Computed values

1. HfO₂:N,H in the polar Pca21 orthorhombic phase, 1.56% N and 1.56% H anion-site substitution, fully relaxed Hf₃₂O₆₂NH supercell: r2SCAN+rVV10 (remark: not checked against measurements) BH 230 GPa, Hill-averaged shear modulus 120 GPa
2. V,N-codoped monoclinic ZrO₂ (P21/c) with V on 6.25% of cation sites and N on 3.12% of anion sites, unstressed, disorder represented by a single Zr₃₀V₂O₆₂N₂ quasirandom cell: r2SCAN+rVV10 (remark: not checked against measurements) BH 171 GPa, Hill-averaged shear modulus 87 GPa